B3LYP-D4/C-PCM with no outer waters gives [Ir(OH)6]2- (solvent: water) (S = 1/2 state in an octahedral environment) an oxygen–hydrogen bond length for the most positive hydrogen of 0.970 Å, a zero point energy EZP of 208.0 kJ/mol, a harmonic frequency ω of the symmetric stretching vibration of the bonds around Ir of 589 cm^-1 and a number of atoms directly bonded to the iridium atom of 6.
r²SCAN+rVV10 gives an N atom (in C6H20N4Ta; bonded to 2 H and Ta; accepting an H bond from N) of the adsorbed product of the step N-Ta(NMe2)4* + NH3 → N-Ta(NH2)(NMe2)3* + HNMe2 (earlier: Ta(NMe2)5 binds at N-H and loses NMe2 as HNMe2) on β-Si3N4(0001) with 6.0 NH2 and 6.0 NH per nm² (coverage 0.67 per nm²) (remark: the product may have lower forms) a r(N-H) of 1.01 Å, a r(N-Ta) of 2.02 Å, a d(H···A) of the H-bond accepted from N of 2.25 Å and a Δz above the uppermost heavy atom of the adsorbate-free surface of 2.5 Å.
r²SCAN+rVV10 gives SiH(NMe2)3 adsorbed on Si(100)-(2×1), with one Cl on each dimer atom (not dissociated, surface concentration 0.85E14 cm-2) (remark: not checked against measurements; the gap nearly closes, so it's sensitive to the cell and method) a ΔE_ads (negative means binding) of -0.51 eV.
DFT-PBEsol gives wurtzite AlN with Lu on 33.3% of the cation sites ((0001) film at -1% biaxial strain, one quasi-random Al32Lu16N48 cell, single domain) (remark: the same calculation in r2SCAN+rVV10 missed its lab check) a d33,f along the film normal of 8.51 pm/V.